{"formula": "ordered BeCdS1.5Te0.5", "sg": "No. 160", "xc": "PBEsol", "cell volume per atom [Å^3/atom]": 21.3}
{"formula": "ordered In0.75Ga0.25Se", "sg": "No. 160", "xc": "r2SCAN+D3(BJ)-ATM", "cell volume per atom [Å^3/atom]": 28.5}
{"formula": "ordered Mg0.75Hg0.25S", "sg": "No. 65", "xc": "r²SCAN", "cell volume per atom [Å^3/atom]": 18.7}
{"formula": "IrPtCuAl", "sg": "No. 216", "xc": "WC", "calculated electronic band gap [eV]": 0.00}
{"formula": "CaS3", "sg": "No. 41", "case": "on the lattice of SrS3", "xc": "PBEsol+D3", "calculated electronic band gap [eV]": 0.73}
{"formula": "Au5SiP", "sg": "No. 123", "xc": "PET-OMat-S (machine-learned potential)", "bulk modulus B0 [GPa]": 115}
{"formula": "InGeBiS", "sg": "No. 156", "xc": "PBEsol+D3(BJ)", "calculated min. direct gap [eV]": 0.387}
{"formula": "Cs2NbF4", "sg": "I4/mmm", "xc": "PBEsol", "N(E) within ~0.4 eV of EF [states/eV per atom]": 0.729, "G_Hill [GPa]": 9.30, "isotropic Young's modulus in the Voigt–Reuss–Hill (VRH) scheme [GPa]": 26.05, "c11 [GPa]": 99.63, "c12 [GPa]": 32.41, "c13 [GPa]": 21.14}
{"formula": "In2GaTe2Se", "sg": "No. 164", "case": "+3% biaxial strain in the (11-20) plane", "xc": "PBEsol", "intraband plasma frequency ωp (isotropic average) [eV]": 6.100, "orientation-averaged ρλ product [10⁻¹⁶ Ω m²]": 12.41, "E_strain [meV atom⁻¹]": 11.48, "average of the two in-plane principal stresses (tension taken as positive) [GPa]": 2.423}
{"formula": "cubic Mn2RuSn", "sg": "No. 216", "case": "-0.5% biaxial strain in the (111) plane", "xc": "r²SCAN", "unit-cell edge length a [angstrom]": 6.296, "theoretical density [g cm⁻³]": 8.776, "average nearest-neighbor distance [angstrom]": 2.720, "d_min(Sn–first shell) [angstrom]": 2.723, "maximum first-shell bond length around tin [angstrom]": 2.736, "εzz (z normal to the (111) plane) [%]": 0.285}
{"formula": "PbAl2S4", "sg": "No. 97", "xc": "PBEsol+SOC", "CBM effective mass [m_0]": 0.26}
{"formula": "SeOF2", "sg": "Pca21", "case": "at 2 GPa", "xc": "evGW@r2SCAN", "calculated electronic band gap [eV]": 7.31}
{"formula": "ordered Ge0.5SiSn0.5PbC2", "sg": "No. 1", "case": "-1% uniaxial strain along [001]", "xc": "r²SCAN", "cell volume per atom [Å^3/atom]": 16.1}
{"formula": "Ag2MnZrSe4", "sg": "No. 42", "xc": "HISS", "remark": "doubtful", "CBM effective mass [m_0]": 1.02}
{"formula": "ZrNb5", "sg": "No. 12", "xc": "r²SCAN", "mean distance between the zirconium site and the 14 closest atoms [angstrom]": 3.091}
{"formula": "ZrNbTiN3", "sg": "No. 164", "xc": "r²SCAN", "calculated electronic band gap [eV]": 0.00}
{"formula": "WHfNbO6", "sg": "P1", "xc": "HSE06", "remark": "doubtful", "formation enthalpy [eV/atom]": -2.28}
{"formula": "PtCuAl6", "sg": "No. 123", "xc": "MACE-MPA-0 (machine-learned potential)", "lowest ω_opt(Γ) (< 0 if imaginary) [cm-1]": 54.39}
{"formula": "ordered In0.4Al0.6As0.6P0.4", "sg": "No. 44", "case": "at 8 GPa", "xc": "r²SCAN", "unit-cell edge length a [angstrom]": 3.955, "unit cell dimension b [angstrom]": 3.955, "c [angstrom]": 27.98, "theoretical density [g cm⁻³]": 4.530, "average nearest-neighbor distance [angstrom]": 2.397, "d_min(P–first shell) [angstrom]": 2.343}
{"formula": "Rb2ScAgCl6", "sg": "Fm-3m", "xc": "SCAN0", "calculated min. direct gap [eV]": 5.969}
{"formula": "PbGeO4", "sg": "No. 109", "xc": "r²SCAN", "cell volume per atom [Å^3/atom]": 11.7}
{"formula": "InAl2Ga2As5", "sg": "Imm2", "xc": "HSE06", "theoretical density [g cm⁻³]": 4.737, "average nearest-neighbor distance [angstrom]": 2.475, "unit-cell edge length a [angstrom]": 4.074, "unit cell dimension b [angstrom]": 20.41, "c [angstrom]": 5.759, "average distance between Ga and its 4 nearest neighbours [angstrom]": 2.473}
{"formula": "ordered InP0.8Sb0.2", "sg": "No. 160", "xc": "PBEsol", "lowest ω_opt(Γ) (< 0 if imaginary) [cm-1]": 28.18, "κph(300 K) perpendicular to the c axis [W/(m K)]": 13.89}
{"formula": "NiCu3Mg2", "sg": "No. 164", "xc": "MS2", "remark": "doubtful: it includes the strain energy of another functional's geometry", "formation enthalpy [eV/atom]": 0.20}